First-principles data

Calculations on gaseous MnI2⁺ (quintet, cation of: manganese diiodide) with r2SCAN-D4//ωB97X-D3(BJ) yield a spin-state electronic energy gap (septet minus quintet) of 0.24 eV.
Calculations on wurtzite AlN with Ca on 16.7% of the cation sites and Ti on 16.7% of the cation sites ((0001) film at -3% biaxial strain, one quasi-random Al32Ca8Ti8N48 cell, single domain) with DFT-LDA (remark: not checked against measurements) yield a C11 of 306 GPa, a C12 of 157 GPa, a C13 of 130 GPa, a C33 of 297 GPa and a C44 of 64 GPa.
Calculations on the reaction MoCp(CO)(NO)* → MoCp(CO)* + NO* on Mo(111) with harmonic transition-state theory on r2SCAN+rVV10//rev-vdW-DF2 (remark: the same calculation in rev-vdW-DF2 missed its lab check on barriers; the saddle has no imaginary mode on a rigid slab) yield a log10 k_f(200 °C) in s⁻¹ of 10.8, a log10 k_f(300 °C) in s⁻¹ of 11.0, a log10 k_f(400 °C) in s⁻¹ of 11.2 and a log10 of the reverse rate coefficient in s⁻¹ per surface site at 300 °C, for unit coverages of the reacting species of 9.7.
Calculations on the reaction [CHO2]* + Ru(tmm)(CO)3 → [CHO2]Ru(tmm)(CO)2* + CO (Ru(tmm)(CO)3 = tricarbonyl(trimethylenemethane)ruthenium) at a full inhibitor layer of HCOOH (bound by HCOOH + OH* → CHO2* + H2O; 4.1 per nm²), less one molecule per cell, on amorphous SiO2 film surface with an areal OH density of 4.1/nm² (1.45 nm² cell, gas at 10 Pa) with transition-state theory on rev-vdW-DF2//r2SCAN+rVV10 (remark: not checked against measurements; an unconfirmed saddle; one patch of a glass that a learned potential made; the slab has a lower form; with estimated vibrations) yield a lg(r_net / s⁻¹) per site, competing pathways excluded, T = 150 °C of -17.2, a lg(r_net / s⁻¹) per site, competing pathways excluded, T = 250 °C of -14.2 and a lg(r_net / s⁻¹) per site, competing pathways excluded, T = 350 °C of -12.2.
Calculations on bond scission in a free BF(OH)2 molecule to form BF(OH) and OH with B2GP-PLYP-D3(BJ)//ωB97X-D3(BJ) (remark: not checked against measurements) yield a 0 K bond dissociation energy of 6.28 eV.
With r2SCAN meta-GGA, we obtain for a carbon interstitial defect in trinickel aluminide (space group Pm-3m) (most stable site, C next to 6 Ni, C taken from CH4 with release of H2) (remark: not checked against measurements; run without spin, though r2SCAN would give the crystal moments) an energy of solution ΔE_sol (ZPE not included) of 0.96 eV and a dissolution energy including zero-point vibrational energy of 0.43 eV.
With RPBE, we obtain for F at the Ir(111)/Ti(0001) coincidence interface (one solute atom per 1.02 nm², matched at 16:13 surface cells, rotated by 13.9°, Ti strained by 2.7% and 2.7%) (remark: the same calculation in r2SCAN missed its lab check; an idealized interface, with no sites tried inside the Ti; the interface's composition is only metastable; a lower structure may exist; a lower, rearranged form isn't counted; the conductor would break within itself first) a Rice-Wang change in work of separation per solute atom, solute on the Ir fracture surface (negative if embrittling) of 0.82 eV.
With B2GP-PLYP-D3(BJ)//ωB97X-D3(BJ), we obtain for the gas-phase dissociative ionization e⁻ + RuClBr → RuCl⁺ + Br + 2 e⁻ (remark: not checked against measurements) a thermochemical onset at 0 K of 11.56 eV.